First-principles data

Calculations on P21/c Hf₀.₅Zr₀.₅O₂ with 6.25% of the cations replaced by Ge (clamped to the polar phase's (111) plane at -2% biaxial strain, in its own lowest orientation, one quasi-random Hf15Zr15Ge2O64 cell) with r²SCAN+rVV10 (remark: the monoclinic phase is strongly distorted) yield a mean Bader charge of Ge of 2.53 e, a mean Bader charge of Hf of 2.73 e, a mean Bader charge of Zr of 2.69 e and a mean Bader charge of O of -1.35 e. With r²SCAN+rVV10, we obtain for antipolar orthorhombic (Pbca) ZrO2 with Ge on 6.25% of the cation sites (clamped to the polar phase's (111) plane at -1% biaxial strain, in its own lowest orientation, one quasi-random Zr30Ge2O64 cell) a mean Bader charge of Ge of 2.50 e, a mean Bader charge of Zr of 2.69 e and a mean Bader charge of O of -1.34 e.